| crystal | system | method | remark | ideal coercive field from the steepest point of the switching energy profile, forward [MV/cm] | ideal coercive field from the steepest point of the switching energy profile, backward [MV/cm] |
|---|---|---|---|---|---|
| polar orthorhombic (Pca21) ZrO2 with Y on 12.5% of the cation sites, Ti on 6.25% of the cation sites and compensating vacancies on 3.12% of the O sites | stress-free, one quasi-random Zr26Y4Ti2O62 cell, uniform polarization reversal with oxygen crossing the cation planes, through Pbcm | LDA | the same calculation in r2SCAN+rVV10 missed its lab check; the polar phase is strongly distorted; real films switch at far lower fields | 16.6 | 22.5 |
| wurtzite AlN with Zn on 2.08% of the cation sites and O on 2.08% of the anion sites | stress-free, one quasi-random Al47ZnN47O cell, uniform polarization reversal through the layered hexagonal structure | PBEsol | the same calculation in r2SCAN+rVV10 missed its lab check; real films switch at far lower fields | 27.8 | 27.8 |
| wurtzite GaN with Ge on 12.5% of the cation sites and compensating vacancies on 4.17% of the cation sites | stress-free, one quasi-random Ga40Ge6N48 cell, uniform polarization reversal through the layered hexagonal structure | PBEsol | the same calculation in r2SCAN+rVV10 missed its lab check; real films switch at far lower fields | 36.4 | 34.9 |
| Y,Ta-codoped polar orthorhombic ZrO₂ (Pca2₁) with 6.25% Y and 6.25% Ta on the cation sites | film orientation (001), biaxial strain +2%, one Zr₂₈Y₂Ta₂O₆₄ SQS, switching path: uniform, polar ↔ spacer layer swap | PBEsol | the same calculation in r2SCAN+rVV10 missed its lab check; real films switch at far lower fields | 22.7 | 30.8 |
| polar Pca2₁ phase of HfO₂ with 12.5 cat.% Al and F on 6.25% of anion sites | zero external stress, single Hf₂₈Al₄O₆₀F₄ SQS cell, concerted ferroelectric switching by O migration across the cation layers via Pbcm | r²SCAN+rVV10 | this method missed its lab check; a more distorted form of the stress-free polar phase is lower; real films switch at far lower fields | 15.8 | 15.8 |
| polar orthorhombic Hf₀.₅Zr₀.₅O₂ (space group 29) with cation-site La at 6.25% and compensating O vacancies on 1.56% of the O sublattice | film orientation (001), biaxial strain 0%, one Hf₁₅Zr₁₅La₂O₆₃ SQS, switching path: uniform, polar ↔ spacer layer swap | LDA | the same calculation in r2SCAN+rVV10 missed its lab check; real films switch at far lower fields | 10.3 | 5.3 |
| gallium- and scandium-doped Pca2_1 Hf₀.₅Zr₀.₅O₂ with the two dopants on 6.25% and 6.25% of the cation sites respectively and 3.12% of the O sites vacant for charge compensation | zero external stress, single Hf₁₄Zr₁₄Ga₂Sc₂O₆₂ SQS cell, concerted ferroelectric switching by O migration across the cation layers via Pbcm | PBEsol | the same calculation in r2SCAN+rVV10 missed its lab check; a more distorted form of the stress-free polar phase is lower; includes an atom's hop to another site; real films switch at far lower fields | 14.7 | 17.7 |
| polar orthorhombic Hf₀.₅Zr₀.₅O₂ (space group 29) with cation-site Y at 6.25% and compensating O vacancies on 1.56% of the O sublattice | uniform switching through the tetragonal structure, (111) film, ε_biax = -1%, one quasirandom Hf₁₅Zr₁₅Y₂O₆₃ cell | LDA | the same calculation in r2SCAN+rVV10 missed its lab check; probably an upper bound; real films switch at far lower fields | 8.5 | 8.3 |
| wurtzite Al0.67Sc0.33N with La on 8.33% of the cation sites | (0001) film at -2% biaxial strain, one quasi-random Al28Sc16La4N48 cell, uniform polarization reversal through the layered hexagonal structure | PBEsol | the same calculation in r2SCAN+rVV10 missed its lab check; real films switch at far lower fields | 50.5 | 48.6 |
| polar orthorhombic (Pca21) HfO2 | (001) film at +2% biaxial strain, uniform polarization reversal with oxygen crossing the cation planes, through Pbcm | r²SCAN+rVV10 | this method missed its lab check; real films switch at far lower fields | 16.7 | 16.7 |
| polar orthorhombic ZrO₂ (space group 29) with cation-site Ca at 3.12% and compensating O vacancies on 1.56% of the O sublattice | film orientation (111), biaxial strain +3%, one Zr₃₁CaO₆₃ SQS, switching path: uniform, polar ↔ spacer layer swap | LDA | the same calculation in r2SCAN+rVV10 missed its lab check; real films switch at far lower fields | 6.6 | 5.1 |
| wurtzite-structure GaN containing 12.5 at.% magnesium and 12.5 at.% titanium relative to total cations | no applied stress, one quasirandom Ga₃₆Mg₆Ti₆N₄₈ supercell, single-domain homogeneous reversal by way of the h-BN-type structure | LDA | the same calculation in r2SCAN+rVV10 missed its lab check; real films switch at far lower fields | 26.1 | 27.3 |
| wurtzite AlN with Be on 4.17% of the cation sites and Hf on 4.17% of the cation sites | stress-free, one quasi-random Al44Be2Hf2N48 cell, uniform polarization reversal through the layered hexagonal structure | LDA | the same calculation in r2SCAN+rVV10 missed its lab check; real films switch at far lower fields | 23.6 | 23.7 |
| wurtzite AlN with Sc on 27.1% of the cation sites | stress-free, one quasi-random Al35Sc13N48 cell, uniform polarization reversal through the layered hexagonal structure | PBEsol | the same calculation in r2SCAN+rVV10 missed its lab check; real films switch at far lower fields | 12.3 | 12.0 |
| wurtzite ZnO with Sr on 8.33% of the cation sites | stress-free, one quasi-random Zn44Sr4O48 cell, uniform polarization reversal through the layered hexagonal structure | PBEsol | the same calculation in r2SCAN+rVV10 missed its lab check; real films switch at far lower fields | 19.9 | 19.5 |
| ZrO₂ in the polar orthorhombic Pca2_1 phase | (111) film, 0% biaxial strain, homogeneous switching via Pbcm with O crossing the cation planes | r2SCAN | the same calculation in r2SCAN+rVV10 missed its lab check; real films switch at far lower fields | 14.7 | 14.7 |